Q: What does r²SCAN ΔSCF on r²SCAN+rVV10 geometries give for a surface Ni atom (bonded to 6 Al and 4 Ni, and to W of the adsorbate; 0.2 Å below the adsorbate-free surface's top heavy atom) beside intact adsorbed WCl5 on pristine NiAl (110) facet (coverage 1.08 × 10¹⁴ cm⁻²) (remark: its lab check passed, but had no case like this)?
A: The initial-state part of the Ni 2p3/2 shift (relative to the substrate's own line) is 0.43 eV.